Calculated properties

With r2SCAN+rVV10, we obtain for the reaction O-H* + SiHCl3 → O-SiHCl2* + HCl on OH-terminated amorphous SiO2 (4.1 OH nm⁻²) (cell footprint 1.45 nm²) (remark: one patch of a glass that a learned potential made; the reference surface relaxed to a lower form; the slab has a lower form) a partial charge of the reacting O atom at the transition state from Bader analysis of -1.58 e, a partial charge of the reacting H atom at the transition state from Bader analysis of 0.69 e, a partial charge of the reacting Si atom at the transition state from Bader analysis of 3.01 e and a partial charge of the reacting Cl atom at the transition state from Bader analysis of -0.74 e.